First-principles data

Cr adatom on porous free-standing graphene lacking one six-atom ring, the 6 dangling-bond edge atoms each capped by one F by HSE06+rVV10 on r2SCAN+rVV10 geometries (remark: the same calculation in r2SCAN+rVV10 missed its lab check) => energy at the penetration transition state, referenced to the free atom 0.38 eV, energy at the through-sheet saddle point with respect to an adatom on the defect-free sheet 0.63 eV